Simulation summary

Crystal, Case, Theory, Remark, BE(Cl 2p3/2) relative to E_vac of the surface prior to adsorption (single-line experimental calibration) [eV]
monoclinic HfO2(-111) fluorinated to 18.3 F atoms/nm², "Cl atom (bonded to Ti; one of 3 alike) of intact adsorbed TiCl4, areal coverage of 0.76 per square nanometer", HSE06 ΔSCF on r²SCAN+rVV10 geometries, "its lab check passed, but had no case like this; the surface is metastable, as it has a lower form; partly dissociated, with a bond stretched by over 18%; a bond of the surface opens", 205.02